Calculated properties

PBE gives the Va_O^{×} defect (site 1 of 3) in thortveitite-type In2Si2O7 (33-atom cell, μ_i = μ_i(pure element)) an E_f of 4.69 eV.

r2SCAN gives the Va_Hg^{×} defect in laffittite (HgAgAsS3) (36-atom cell, μ_i = μ_i(pure element)) an E_f of 2.16 eV.

PBE gives a neutral V vacancy in Ta2VB6 in R-3m (36-atom cell, from the pure elements) an E_f of 0.92 eV.

PW91 gives the Va_Si^{×} defect in Si (32-atom cell, μ_i = μ_i(pure element)) (remark: doubtful: it includes the strain energy of another functional's geometry) an E_f of 3.46 eV. In the lab, Si (Fd-3m) shows a vacancy formation energy of 3.6 eV (error 0.2 eV).